Simulation summary

[DFT (PBE)] Ca2AgSi in Amm2, (010) surface, 5.9 Å film: electronic density of states near the Fermi level (within about 0.2 eV) = 0.711 states/eV per atom
[DFT (PBE)] Cu2Ni3Sn2 in C2/m, (001) surface, 14.5 Å film: electronic density of states near the Fermi level (within about 0.2 eV) = 0.652 states/eV per atom
[DFT (PBE)] Cu2Co in Fm-3m, #225, (111)-oriented surface, thickness t = 12.8 Å (remark: doubtful: the cells may differ in a second way, such as a distortion that only some of them made, so their differences needn't come from the stated change): electronic density of states near the Fermi level (within about 0.2 eV) = 1.150 states/eV per atom, near-EF spin polarization = -72.74 %, maximum local spin moment = 1.586 μB
[PBE+D3] Sn2CuAu, thin (10-10)-oriented layer, thickness t ≈ 8 Å: electronic density of states near the Fermi level (within about 0.2 eV) = 0.609 states/eV per atom
[DFT (PBE)] MoWN in I4_1md, #109, (110)-oriented surface, thickness t = 6.0 Å: electronic density of states near the Fermi level (within about 0.2 eV) = 0.822 states/eV per atom
[r2SCAN meta-GGA] MnP-type iridium monosilicide in Pnma, #62, (001)-oriented surface, thickness t = 12.5 Å: electronic density of states near the Fermi level (within about 0.2 eV) = 0.425 states/eV per atom
[DFT (PBE)] CoAg in R-3m, (11-20) surface, 4.1 Å film: electronic density of states near the Fermi level (within about 0.2 eV) = 1.020 states/eV per atom, near-EF spin polarization = -67.98 %, maximum local spin moment = 1.932 μB
[DFT (PBEsol)] In2Mg in C2/m, #12, (010)-oriented surface, thickness t = 6.5 Å: electronic density of states near the Fermi level (within about 0.2 eV) = 0.564 states/eV per atom
[DFT-LDA] titanium monosilicide in Cmmm, #65, (100)-oriented surface, thickness t = 9.1 Å (remark: doubtful): electronic density of states near the Fermi level (within about 0.2 eV) = 0.776 states/eV per atom
[DFT (PBEsol)] Pd2ThSi2 in I4/mmm, #139: electronic density of states near the Fermi level (within about 0.2 eV) = 0.449 states/eV per atom
[DFT-LDA] B2 RuTi in Pm-3m, #221, (110)-oriented surface, thickness t = 8.6 Å: electronic density of states near the Fermi level (within about 0.2 eV) = 0.733 states/eV per atom
[revPBE] vanadium disilicide, thin (0001)-oriented layer, thickness t ≈ 8 Å: electronic density of states near the Fermi level (within about 0.2 eV) = 0.597 states/eV per atom, near-EF spin polarization = -9.63 %, maximum local spin moment = 0.973 μB